{"formula": "KHSe₃", "sg": "No. 2", "xc": "GGA-PBEsol", "lattice constant a [Å]": 6.325, "lattice constant b [Å]": 6.419, "lattice constant c [Å]": 6.476, "density [g/cm³]": 3.611, "mean distance to the nearest neighbour [Å]": 2.227, "shortest distance between two atoms [Å]": 1.502}